{"formula": "Hf2CsTe3Se", "sg": "P21/m", "xc": "r2SCAN+rVV10", "modulus of elasticity in shear [GPa]": 14, "elastic modulus [GPa]": 36}
{"formula": "W2Ta2KN5", "sg": "P-6m2", "xc": "r2SCAN meta-GGA", "modulus of elasticity in shear [GPa]": 167, "elastic modulus [GPa]": 413}
{"formula": "W2Rb6O9", "sg": "I4/m", "xc": "r2SCAN meta-GGA", "modulus of elasticity in shear [GPa]": 7, "elastic modulus [GPa]": 19}
{"formula": "K2La(NO3)5·2H2O", "sg": "Fdd2", "xc": "r2SCAN meta-GGA", "modulus of elasticity in shear [GPa]": 9, "elastic modulus [GPa]": 24}